Calculations on Ga₂HgPo₄ (I4̄2m) with PBEsol (remark: without LO-TO splitting) yield a highest zone-center phonon frequency of 195 cm⁻¹.